Simulation summary

GaAs (F-43m, cubic), shear displacement of 1/2[1-10] across the (111) slip plane, in the shuffle set, under 3% compressive strain along the plane's normal, counting the work against that constant stress by HSE06 on r2SCAN geometries (remark: not checked against measurements) → γus (normal relaxation only) 1361 mJ/m²
TiO2 (P42/mnm, tetragonal), slip on (001) with slip vector [100], between atomic planes 1.48 Å apart by LDA on r2SCAN geometries (remark: not checked against measurements; the crystal is soft or unstable, so it depends on the cell's height; the crystal came apart on this path, so it's no barrier to slip) → γus (normal relaxation only) 3736 mJ/m²
Ru (Fm-3m, cubic), shear displacement of 1/6[11-2] across the (111) slip plane, under 3% tensile strain along the plane's normal, counting the work against that constant stress by RPBE on r2SCAN geometries (remark: not checked against measurements) → γus (normal relaxation only) 418 mJ/m², γ-surface energy at the full slip vector, atoms relaxed only perpendicular to the slip plane -349 mJ/m²
InN (P63mc, hexagonal), shear displacement of 1/3[-12-10] across the (10-10) slip plane, between atomic planes 2.05 Å apart, with 2×10²⁰ free holes per cm³ by LDA on r2SCAN geometries (remark: not checked against measurements) → γus (normal relaxation only) 1481 mJ/m²
BeO (P63mc), slip by 1/3[1-100] on (0001), in the glide set, under 3% compressive strain along the plane's normal, counting the work against that constant stress by PBEsol on r2SCAN geometries (remark: not checked against measurements) → γus (normal relaxation only) 1916 mJ/m², γ-surface energy at the full slip vector, atoms relaxed only perpendicular to the slip plane 94.1 mJ/m²
CdS (F-43m, cubic), shear displacement of 1/2[1-10] across the (110) slip plane by PBEsol on r2SCAN geometries (remark: not checked against measurements) → γus (normal relaxation only) 644 mJ/m²
MoP (P-6m2, hexagonal), shear displacement of 1/3[2-1-10] across the (01-11) slip plane by LDA on r2SCAN geometries (remark: not checked against measurements) → γus (normal and lateral relaxation) 2085 mJ/m²
RuSi (Pm-3m, cubic), shear displacement of 1/2[1-11] across the (110) slip plane by r2SCAN (remark: not checked against measurements; the energy rises all the way to the end) → γus (normal relaxation only) 1467 mJ/m², fractional slip displacement at the energy maximum, relaxed only along the plane normal 1
GaN (F-43m, cubic), shear displacement of 1/6[11-2] across the (111) slip plane, in the glide set by HSE06 on r2SCAN geometries (remark: not checked against measurements) → γus (normal relaxation only) 1853 mJ/m², γ-surface energy at the full slip vector, atoms relaxed only perpendicular to the slip plane -71.1 mJ/m²
RhAl (Pm-3m), slip by [001] on (110), under 2% compressive biaxial strain in the plane by RPBE on r2SCAN geometries (remark: not checked against measurements) → γus (normal relaxation only) 1291 mJ/m²
AlAs (F-43m, cubic), shear displacement of 1/2[1-10] across the (111) slip plane, in the shuffle set, under 3% tensile strain along the plane's normal, counting the work against that constant stress by LDA on r2SCAN geometries (remark: not checked against measurements) → γus (normal relaxation only) 1076 mJ/m²
PtCu3 (Pm-3m, cubic), shear displacement of 1/2[1-10] across the (111) slip plane, between atomic planes 2.13 Å apart by r2SCAN (remark: not checked against measurements) → γus (normal relaxation only) 616 mJ/m², fractional slip displacement at the energy maximum, relaxed only along the plane normal 0.5, ideal shear strength (atoms relaxed only normal to the slip plane) 7.54 GPa, γ-surface energy at the full slip vector, atoms relaxed only perpendicular to the slip plane 80.5 mJ/m²
SiC (F-43m, cubic), shear displacement of 1/2[1-10] across the (111) slip plane, in the shuffle set, with 2×10²⁰ free holes per cm³ by r2SCAN (remark: not checked against measurements) → γus (normal and lateral relaxation) 3790 mJ/m², position of the unstable stacking fault as a fraction of the slip vector (normal and lateral relaxation) 0.5
Si (Fd-3m, cubic), shear displacement of 1/2[1-10] across the (111) slip plane, in the shuffle set, under 3% tensile strain along the plane's normal, counting the work against that constant stress by PBEsol on r2SCAN geometries (remark: not checked against measurements) → γus (normal and lateral relaxation) 1467 mJ/m²
Hf (P63/mmc, hexagonal), shear displacement of 1/3[-1-123] across the (11-22) slip plane by LDA on r2SCAN geometries (remark: not checked against measurements) → γus (normal relaxation only) 1225 mJ/m²
C (Fd-3m, cubic), shear displacement of 1/2[1-10] across the (111) slip plane, in the shuffle set, under 2% tensile biaxial strain in the plane by HSE06 on r2SCAN geometries (remark: not checked against measurements) → γus (normal and lateral relaxation) 9560 mJ/m²
GaP (P63mc, hexagonal), shear displacement of 1/3[1-100] across the (0001) slip plane, in the glide set by LDA on r2SCAN geometries (remark: not checked against measurements) → γus (normal relaxation only) 1463 mJ/m², γ-surface energy at the full slip vector, atoms relaxed only perpendicular to the slip plane -26.5 mJ/m²
TiN (Fm-3m, cubic), shear displacement of 1/2[110] across the (001) slip plane by LDA on r2SCAN geometries (remark: not checked against measurements) → γus (normal relaxation only) 2722 mJ/m²
AlSb (F-43m, cubic), shear displacement of 1/6[11-2] across the (111) slip plane, in the glide set, under 2% tensile biaxial strain in the plane by PBEsol on r2SCAN geometries (remark: not checked against measurements) → γus (normal relaxation only) 1022 mJ/m², γ-surface energy at the full slip vector, atoms relaxed only perpendicular to the slip plane 31.3 mJ/m²
ZnTe (F-43m), slip by 1/2[1-10] on (111), in the shuffle set, with 2×10²⁰ free electrons per cm³ by PBEsol on r2SCAN geometries (remark: not checked against measurements) → γus (normal and lateral relaxation) 581 mJ/m²
Ga2O3 (C2/m, monoclinic), slip on (100) with slip vector [010], between atomic planes 1.82 Å apart, axes b < c < a by PBEsol on r2SCAN geometries (remark: not checked against measurements) → γus (normal and lateral relaxation) 1166 mJ/m²
PbTe (Fm-3m, cubic), shear displacement of 1/2[1-10] across the (111) slip plane by r2SCAN (remark: not checked against measurements; the crystal is soft or unstable, so it depends on the cell's height) → γus (normal and lateral relaxation) 260 mJ/m², position of the unstable stacking fault as a fraction of the slip vector (normal and lateral relaxation) 0.6
RuTi (Pm-3m), slip by [001] on (110) by r2SCAN (remark: not checked against measurements) → γus (normal relaxation only) 2234 mJ/m², fractional slip displacement at the energy maximum, relaxed only along the plane normal 0.5, ideal shear strength (atoms relaxed only normal to the slip plane) 23.96 GPa
ZnS (F-43m, cubic), shear displacement of 1/2[1-10] across the (111) slip plane, in the shuffle set, under 2% tensile biaxial strain in the plane by LDA on r2SCAN geometries (remark: not checked against measurements) → γus (normal relaxation only) 1031 mJ/m²
TiC (Fm-3m), slip by 1/2[1-10] on (111) by PBEsol on r2SCAN geometries (remark: not checked against measurements) → γus (normal relaxation only) 3976 mJ/m²
ZnO (P63mc), slip by [0001] on (10-10), between atomic planes 1.87 Å apart by HSE06 on r2SCAN geometries (remark: not checked against measurements; a relaxation didn't converge; the crystal came apart on this path, so it's no barrier to slip) → γus (normal relaxation only) 2376 mJ/m²
Al2Au (Fm-3m, cubic), shear displacement of 1/2[110] across the (001) slip plane, between atomic planes 1.50 Å apart by r2SCAN (remark: not checked against measurements) → γus (normal relaxation only) 2062 mJ/m², fractional slip displacement at the energy maximum, relaxed only along the plane normal 0.5, ideal shear strength (atoms relaxed only normal to the slip plane) 14.06 GPa
Sn (I41/amd, tetragonal), slip on (110) with slip vector [001] by RPBE on r2SCAN geometries (remark: not checked against measurements) → γus (normal relaxation only) 191 mJ/m²
AlRu (Pm-3m, cubic), shear displacement of 1/2[1-11] across the (110) slip plane, under 3% tensile strain along the plane's normal, counting the work against that constant stress by PBEsol on r2SCAN geometries (remark: not checked against measurements) → γus (normal relaxation only) 904 mJ/m², γ-surface energy at the full slip vector, atoms relaxed only perpendicular to the slip plane 457 mJ/m²
CdTe (F-43m), slip by 1/2[1-10] on (111), in the shuffle set, under 2% tensile biaxial strain in the plane by LDA on r2SCAN geometries (remark: not checked against measurements) → γus (normal relaxation only) 523 mJ/m²
PtSi (Pnma, orthorhombic), slip on (010) with slip vector [100], between atomic planes 1.80 Å apart, axes b < a < c by r2SCAN (remark: not checked against measurements) → γus (normal relaxation only) 1800 mJ/m², fractional slip displacement at the energy maximum, relaxed only along the plane normal 0.34, ideal shear strength (atoms relaxed only normal to the slip plane) 15.21 GPa
Ni2Si (Pnma), slip by [010] on (001), between atomic planes 0.61 Å apart, axes b < a < c by LDA on r2SCAN geometries (remark: not checked against measurements) → γus (normal relaxation only) 1850 mJ/m²